| formula | symmetry | method | shortest Mg–Au distance [angstrom] | shortest Mg–Zn distance [angstrom] |
|---|---|---|---|---|
| ordered Mg₁.₅Zn₀.₅Au | No. 123 | DFT (r2SCAN) | 2.80 | 2.85 |